{"formula": "C5HfNbTi3(110) surface", "sg": "I4mm", "case": "8.8 Å thick film", "xc": "PBEsol", "average DOS within approximately ±0.2 eV of the Fermi level [states/eV per atom]": 0.238}
{"formula": "CaY2Zn2(100) surface", "sg": "P4/mbm", "case": "12.3 Å thick film", "xc": "r²SCAN", "average DOS within approximately ±0.2 eV of the Fermi level [states/eV per atom]": 1.055}
{"formula": "Mg2Pd3Sn(10-10) surface", "sg": "P-3m1", "case": "15.6 Å thick film", "xc": "BEEF-vdW", "average DOS within approximately ±0.2 eV of the Fermi level [states/eV per atom]": 0.380}
{"formula": "Au2RhSc3", "sg": "P4/mmm", "xc": "vdW-DF3-opt2", "remark": "doubtful", "average DOS within approximately ±0.2 eV of the Fermi level [states/eV per atom]": 0.792}
{"formula": "Ag2La4O", "sg": "I4/mmm", "xc": "r2SCAN+D4", "average DOS within approximately ±0.2 eV of the Fermi level [states/eV per atom]": 0.815}
{"formula": "Mg3PtSi2Y3(10-10) surface", "sg": "P-62m", "case": "12.4 Å thick film", "xc": "HISS+SOC", "average DOS within approximately ±0.2 eV of the Fermi level [states/eV per atom]": 0.210}
{"formula": "NiPt2Ta(100) surface", "sg": "Pmmn", "case": "4.4 Å thick film", "xc": "HSEsol+SOC", "average DOS within approximately ±0.2 eV of the Fermi level [states/eV per atom]": 0.572}
{"formula": "GeMn2", "sg": "P-62m", "xc": "r²SCAN", "average DOS within approximately ±0.2 eV of the Fermi level [states/eV per atom]": 0.426, "spin polarization near the Fermi level [%]": -57.59, "Hill-averaged shear modulus GH [GPa]": 64.37, "E_VRH [GPa]": 163.9, "C11 [GPa]": 216.4, "C12 [GPa]": 64.63}
{"formula": "Zr2SSeTe2", "sg": "Pm", "case": "sheet, 3 layers", "xc": "LDA", "average DOS within approximately ±0.2 eV of the Fermi level [states/eV per atom]": 0.194}
{"formula": "Rh3Sb4Sr2(001) surface", "sg": "Fmmm", "case": "13.3 Å thick film", "xc": "vdW-DF3-opt2", "average DOS within approximately ±0.2 eV of the Fermi level [states/eV per atom]": 0.624}
{"formula": "MoRu2", "case": "(0001) thin film, approximately 13 Å thick", "xc": "r²SCAN", "average DOS within approximately ±0.2 eV of the Fermi level [states/eV per atom]": 0.951}
{"formula": "InY2Zn", "sg": "Fm-3m", "xc": "PBEsol", "average DOS within approximately ±0.2 eV of the Fermi level [states/eV per atom]": 0.735, "Fermi velocity averaged over the Fermi surface [10⁵ m/s]": 3.113}
{"formula": "MoNi2Cu", "sg": "P4/mmm", "xc": "PBEsol", "average DOS within approximately ±0.2 eV of the Fermi level [states/eV per atom]": 0.737, "Fermi velocity averaged over the Fermi surface [10⁵ m/s]": 3.691, "Hill-averaged shear modulus GH [GPa]": 89.77, "E_VRH [GPa]": 237.5, "C11 [GPa]": 371.0, "C12 [GPa]": 107.2}
{"formula": "In4LaRu(001) surface", "sg": "Pmma", "case": "14.8 Å thick film", "xc": "PBEsol", "average DOS within approximately ±0.2 eV of the Fermi level [states/eV per atom]": 0.530}
{"formula": "Ti6O", "sg": "Cmmm", "case": "(010) surface, 12.2 Å film", "xc": "v2-sregTM", "average DOS within approximately ±0.2 eV of the Fermi level [states/eV per atom]": 1.078}
{"formula": "Cl2CuFRb", "sg": "I4/mcm", "xc": "PBEsol", "average DOS within approximately ±0.2 eV of the Fermi level [states/eV per atom]": 0.207}